monoclinic HfO2 (P21/c), hydrogen-indium pair (H_i–In_Hf), charge -1, spin 1/2, about C1 symmetry, nucleus: In with 7 O at 2.09 to 2.37 Å, part of the defect, 4.22 Å from the atom with the most spin by PBEsol on HSE06 geometries (remark: this charge is never the stable one) => CQ(¹¹⁵In) 127 MHz, Voronoi spin population of the atom 0.000 electrons